Simulation summary

the reaction Al(C2H5)F* → AlF* + C2H5* on Al-terminated γ-TiAl(110) by harmonic transition-state theory on r2SCAN+rVV10//rev-vdW-DF2 (remark: the same calculation in rev-vdW-DF2 missed its lab check on barriers; the slab's lower magnetic state isn't used) -> log10(k_f/s⁻¹) at 200 °C 7.1, log10(k_f/s⁻¹) at 300 °C 8.1, log10(k_f/s⁻¹) at 400 °C 8.8, base-10 logarithm of the per-site reverse rate constant in s⁻¹ at 300 °C and unit coverages 12.8
reaction Ru(C2H5)Cp(CO)2* → Ru(C2H5)Cp(CO)* + CO* on Ru(0001) precovered with 3.1 C2H5 per nm², surface cell area 1.59 nm² by harmonic transition-state theory on rev-vdW-DF2 (remark: this method missed its lab check on clean surfaces' barriers; the barrier may be too high, as the path starts above the reactants' lowest state; may be too fast, as any rise to the separated fragments isn't counted) -> log10(k_f/s⁻¹) at 200 °C 7.8, log10(k_f/s⁻¹) at 300 °C 8.8, log10(k_f/s⁻¹) at 400 °C 9.5, log10 γ (reaction probability per gas-phase collision with the surface, no blocking by the layer, 300 °C) 0.0
reaction RhCp(CO)2* → RhCp(CO)* + CO* on Rh(111) precovered with 3.8 NH per nm², surface cell area 1.57 nm² by harmonic transition-state theory on RPBE//rev-vdW-DF2 (remark: may be too fast, as any rise to the separated fragments isn't counted) -> log10(k_f/s⁻¹) at 200 °C 10.2, log10(k_f/s⁻¹) at 300 °C 10.6, log10(k_f/s⁻¹) at 400 °C 11.0, log10 γ (reaction probability per gas-phase collision with the surface, no blocking by the layer, 300 °C) -0.2
reaction H2O* + F* → HF* + OH* on Mo(110) precovered with 10.7 F per nm², surface cell area 1.12 nm² by harmonic transition-state theory on r2SCAN+rVV10//rev-vdW-DF2 (remark: the same calculation in rev-vdW-DF2 missed its lab check on clean surfaces' barriers; the layer rearranges into a higher form than its reference, and a lower one may exist; the layer has a lower arrangement that the search missed) -> lg(k_f/s⁻¹) at 200 °C, site-normalised, unit coverages 5.9, lg(k_f/s⁻¹) at 300 °C, site-normalised, unit coverages 7.5, lg(k_f/s⁻¹) at 400 °C, site-normalised, unit coverages 8.6
the reaction Ir(cyclo[CH2CHCHCHCHCH])(EtCp)* → Ir(EtCp)* + cyclo[CH2CHCHCHCHCH]* on Ir(111) by harmonic transition-state theory on optB88-vdW//rev-vdW-DF2 (remark: the same calculation in rev-vdW-DF2 missed its lab check on barriers) -> log10(k_f/s⁻¹) at 200 °C 6.7, log10(k_f/s⁻¹) at 300 °C 7.8, log10(k_f/s⁻¹) at 400 °C 8.6, base-10 logarithm of the per-site reverse rate constant in s⁻¹ at 300 °C and unit coverages -0.9
cyclo[C(CH2CH3)CH2CH2CH2CH]* + * → cyclo[C(CH2CH3)CH2CH2CHCH]* + H* on NiAl(110) (Al/Ni-terminated) by harmonic transition-state theory on optB88-vdW//rev-vdW-DF2 (remark: the same calculation in rev-vdW-DF2 missed its lab check on barriers) -> log10(k_f/s⁻¹) at 200 °C 1.1, log10(k_f/s⁻¹) at 300 °C 3.2, log10(k_f/s⁻¹) at 400 °C 4.7, base-10 logarithm of the per-site reverse rate constant in s⁻¹ at 300 °C and unit coverages 7.8, log10 of the reaction probability per gas-surface collision at 300 °C -6.8
splitting of SiH2OH* into SiH2* and OH* on the tetragonal MoSi2(112) surface with silicon as the outermost layer by harmonic transition-state theory on rev-vdW-DF2 (remark: this method missed its lab check on barriers) -> log10(k_f/s⁻¹) at 200 °C 12.0, log10(k_f/s⁻¹) at 300 °C 12.2, log10(k_f/s⁻¹) at 400 °C 12.3, base-10 logarithm of the per-site reverse rate constant in s⁻¹ at 300 °C and unit coverages 8.3
reaction Ti(CH3)(Cp)* → Ti(Cp)* + CH3* on Si-terminated C49-TiSi2(021) (axes a < c < b) by harmonic transition-state theory on r2SCAN+rVV10//rev-vdW-DF2 (remark: the same calculation in rev-vdW-DF2 missed its lab check on barriers) -> log10(k_f/s⁻¹) at 200 °C 9.4, log10(k_f/s⁻¹) at 300 °C 10.0, log10(k_f/s⁻¹) at 400 °C 10.4, base-10 logarithm of the per-site reverse rate constant in s⁻¹ at 300 °C and unit coverages -1.8
scission of chemisorbed RuCl(CO)2 into adsorbed Ru(CO)2 and adsorbed Cl on CsCl-type RuSi(110) with Ru/Si termination by harmonic transition-state theory on r2SCAN+rVV10//rev-vdW-DF2 (remark: the same calculation in rev-vdW-DF2 missed its lab check on barriers; the saddle is mainly another motion than the bond's breaking) -> log10(k_f/s⁻¹) at 200 °C 9.0, log10(k_f/s⁻¹) at 300 °C 9.7, log10(k_f/s⁻¹) at 400 °C 10.2, base-10 logarithm of the per-site reverse rate constant in s⁻¹ at 300 °C and unit coverages 12.0
cyclo[CCCH2CCCHCHCH]* → CH2CCCHCHCHCC* on the Al/Ir-terminated (110) surface of IrAl by harmonic transition-state theory on optB88-vdW//rev-vdW-DF2 (remark: the same calculation in rev-vdW-DF2 missed its lab check on barriers; the barrier may be too low, as DFT didn't follow the whole path) -> log10(k_f/s⁻¹) at 200 °C 3.3, log10(k_f/s⁻¹) at 300 °C 5.1, log10(k_f/s⁻¹) at 400 °C 6.4, log₁₀ of the backward rate constant k_b (s⁻¹) at 300 °C 5.4